DFT results

heavily doped InSb (F-43m) with 3.12% substitution of In by Mg ([Mg] = 4.5×10²⁰ cm⁻³), neutral dopants in a periodic supercell, lattice constants fixed at the undoped r2SCAN+rVV10 values, without SOC by TASK on r2SCAN geometries (remark: not checked against measurements) → distance of EF below the VB edge (undoped host, equal number of holes, jellium countercharge) 0.210 eV
2H-MoTe2 (space group P63/mmc) with V replacing 2% of the Mo atoms (2.6×10²⁰ cm⁻³), bulk layered structure, periodically repeated neutral impurities, r2SCAN+rVV10 lattice of the pure host, spin-orbit coupling not included by r2SCAN on r2SCAN+rVV10 geometries (remark: not checked against measurements; the sampled k-points may miss some valleys) → height of the valence-band maximum (VBM) above the Fermi energy 0.075 eV, εc − εF 0.930 eV
heavily doped InSb (F-43m) with 6.25% substitution of In by Mg ([Mg] = 9.0×10²⁰ cm⁻³), neutral dopants in a periodic supercell, lattice constants fixed at the undoped r2SCAN+rVV10 values, without SOC by TASK on r2SCAN geometries (remark: not checked against measurements) → Fermi level depth below the valence band maximum (undoped host, rigid-band approximation, same hole concentration) 0.324 eV, rigid-band density of states at the Fermi level of the undoped host at the same hole concentration 4.6e+21 per eV per cm³
heavily doped InSb (F-43m) with 3.12% substitution of In by Hg ([Hg] = 4.5×10²⁰ cm⁻³), neutral dopants in a periodic supercell, lattice constants fixed at the undoped r2SCAN+rVV10 values, without SOC by LAK on r2SCAN geometries (remark: not checked against measurements) → distance of EF below the VB edge (undoped host, equal number of holes, jellium countercharge) 0.198 eV
heavily doped SiGe (F-43m) with 1.56% substitution of Si by V ([V] = 3.7×10²⁰ cm⁻³), ordered-alloy model without spin-orbit coupling, periodic arrangement of neutral dopant atoms, undoped bulk r2SCAN cell dimensions by TASK on r2SCAN geometries (remark: not checked against measurements) → distance of EF below the VB edge (undoped host, equal number of holes, jellium countercharge) 0.213 eV
GaAlAs2 (P-4m2) with Mg on 6.25% of the Ga sites (6.8×10²⁰ cm⁻³), ordered alloy, periodic array of neutral dopants, at the undoped r2SCAN lattice, no spin-orbit coupling by TASK on r2SCAN geometries (remark: not checked against measurements) → Fermi level depth below the valence band maximum (undoped host, rigid-band approximation, same hole concentration) 0.192 eV, rigid-band density of states at the Fermi level of the undoped host at the same hole concentration 5.7e+21 per eV per cm³
ZnTe (F-43m) with Li on 6.25% of the Zn sites (1.1×10²¹ cm⁻³), periodic array of neutral dopants, at the undoped r2SCAN+rVV10 lattice, no spin-orbit coupling by LAK on r2SCAN geometries (remark: not checked against measurements) → height of the valence-band maximum (VBM) above the Fermi energy 0.236 eV, εc − εF 2.446 eV
ZnSe (F-43m) with As on 6.25% of the Se sites (1.4×10²¹ cm⁻³), periodic array of neutral dopants, at the undoped r2SCAN lattice, no spin-orbit coupling by DFT (r2SCAN) (remark: not checked against measurements) → distance of EF below the VB edge (undoped host, equal number of holes, jellium countercharge) 0.223 eV
F-43m BAs with [Cd_B] = 1.1×10²¹ cm⁻³ (3.12% of B sites), neutral dopants arranged periodically, fixed undoped r2SCAN cell, without spin-orbit interaction by TASK on r2SCAN geometries (remark: not checked against measurements) → height of the valence-band maximum (VBM) above the Fermi energy 0.363 eV, εc − εF 1.640 eV
heavily doped Si (Fd-3m) with In substituting for 0.781% of the host atoms (3.9×10²⁰ cm⁻³), neutral dopants arranged periodically, fixed undoped r2SCAN cell, without spin-orbit interaction by DFT (r2SCAN) (remark: not checked against measurements) → distance of EF below the VB edge (undoped host, equal number of holes, jellium countercharge) 0.164 eV
2H-MoTe2 (space group P63/mmc) with Ta replacing 2% of the Mo atoms (2.6×10²⁰ cm⁻³), bulk layered structure, periodically repeated neutral impurities, r2SCAN+rVV10 lattice of the pure host, spin-orbit coupling not included by r2SCAN on r2SCAN+rVV10 geometries (remark: not checked against measurements) → Fermi level depth below the valence band maximum (undoped host, rigid-band approximation, same hole concentration) 0.097 eV, rigid-band density of states at the Fermi level of the undoped host at the same hole concentration 5.3e+21 per eV per cm³
InSb (F-43m) with Be on 1.56% of the In sites (2.3×10²⁰ cm⁻³), periodic array of neutral dopants, at the undoped r2SCAN+rVV10 lattice, no spin-orbit coupling by DFT (r2SCAN) (remark: not checked against measurements) → height of the valence-band maximum (VBM) above the Fermi energy 0.124 eV, εc − εF 0.245 eV
P-4m2 Si3Ge doped with 1.5×10²¹ cm⁻³ Tl (12.5% of the Ge sites), ordered-alloy model without spin-orbit coupling, periodic arrangement of neutral dopant atoms, undoped bulk r2SCAN cell dimensions by TASK on r2SCAN geometries (remark: not checked against measurements) → distance of EF below the VB edge (undoped host, equal number of holes, jellium countercharge) 0.478 eV
heavily doped AlAs (F-43m) with 1.56% substitution of Al by Be ([Be] = 3.4×10²⁰ cm⁻³), neutral dopants arranged periodically, fixed undoped r2SCAN cell, without spin-orbit interaction by DFT (r2SCAN) (remark: not checked against measurements) → height of the valence-band maximum (VBM) above the Fermi energy 0.090 eV, εc − εF 1.879 eV
heavily doped GaP (F-43m) with 3.12% substitution of Ga by Be ([Be] = 7.7×10²⁰ cm⁻³), neutral dopants arranged periodically, fixed undoped r2SCAN cell, without spin-orbit interaction by TASK on r2SCAN geometries (remark: not checked against measurements) → Fermi level depth below the valence band maximum (undoped host, rigid-band approximation, same hole concentration) 0.229 eV, rigid-band density of states at the Fermi level of the undoped host at the same hole concentration 5.2e+21 per eV per cm³
heavily doped AlP (F-43m) with 1.56% substitution of P by C ([C] = 3.8×10²⁰ cm⁻³), neutral dopants arranged periodically, fixed undoped r2SCAN cell, without spin-orbit interaction by TASK on r2SCAN geometries (remark: not checked against measurements) → height of the valence-band maximum (VBM) above the Fermi energy 0.078 eV, εc − εF 2.559 eV
heavily doped InSb (F-43m) with 6.25% substitution of In by Cd ([Cd] = 9.0×10²⁰ cm⁻³), neutral dopants in a periodic supercell, lattice constants fixed at the undoped r2SCAN+rVV10 values, without SOC by TASK on r2SCAN geometries (remark: not checked against measurements) → Fermi level depth below the valence band maximum (undoped host, rigid-band approximation, same hole concentration) 0.324 eV, rigid-band density of states at the Fermi level of the undoped host at the same hole concentration 4.6e+21 per eV per cm³
F-43m GaAs with [Ca_Ga] = 1.4×10²¹ cm⁻³ (6.25% of Ga sites), neutral dopants arranged periodically, fixed undoped r2SCAN cell, without spin-orbit interaction by DFT (r2SCAN) (remark: not checked against measurements) → Fermi level depth below the valence band maximum (undoped host, rigid-band approximation, same hole concentration) 0.348 eV, rigid-band density of states at the Fermi level of the undoped host at the same hole concentration 6.4e+21 per eV per cm³
Be-substituted GaAlAs2 (P-4m2, 6.25% of Al atoms replaced, dopant density 6.8×10²⁰ cm⁻³), ordered-alloy model without spin-orbit coupling, periodic arrangement of neutral dopant atoms, undoped bulk r2SCAN cell dimensions by DFT (r2SCAN) (remark: not checked against measurements) → Fermi level depth below the valence band maximum (undoped host, rigid-band approximation, same hole concentration) 0.186 eV, rigid-band density of states at the Fermi level of the undoped host at the same hole concentration 5.9e+21 per eV per cm³
heavily doped AlAs (F-43m) with 3.12% substitution of Al by Mg ([Mg] = 6.8×10²⁰ cm⁻³), neutral dopants arranged periodically, fixed undoped r2SCAN cell, without spin-orbit interaction by DFT (r2SCAN) (remark: not checked against measurements) → distance of EF below the VB edge (undoped host, equal number of holes, jellium countercharge) 0.143 eV
ZnSe (F-43m) with N on 1.56% of the Se sites (3.4×10²⁰ cm⁻³), periodic array of neutral dopants, at the undoped r2SCAN lattice, no spin-orbit coupling by LAK on r2SCAN geometries (remark: not checked against measurements) → distance of EF below the VB edge (undoped host, equal number of holes, jellium countercharge) 0.089 eV
P-4m2 InAlP2 doped with 1.4×10²¹ cm⁻³ Mg (12.5% of the Al sites), ordered-alloy model without spin-orbit coupling, periodic arrangement of neutral dopant atoms, undoped bulk r2SCAN cell dimensions by HSE06 on r2SCAN geometries (remark: not checked against measurements) → Fermi level depth below the valence band maximum (undoped host, rigid-band approximation, same hole concentration) 0.306 eV, rigid-band density of states at the Fermi level of the undoped host at the same hole concentration 9e+21 per eV per cm³
SiGe (F-43m) with Zn on 3.12% of the Si sites (7.3×10²⁰ cm⁻³), ordered alloy, periodic array of neutral dopants, at the undoped r2SCAN lattice, no spin-orbit coupling by HSE06 on r2SCAN geometries (remark: not checked against measurements) → distance of EF below the VB edge (undoped host, equal number of holes, jellium countercharge) 0.454 eV
F-43m GaSb with [Cd_Ga] = 1.1×10²¹ cm⁻³ (6.25% of Ga sites), neutral dopants in a periodic supercell, lattice constants fixed at the undoped r2SCAN+rVV10 values, without SOC by LAK on r2SCAN geometries (remark: not checked against measurements) → distance of EF below the VB edge (undoped host, equal number of holes, jellium countercharge) 0.387 eV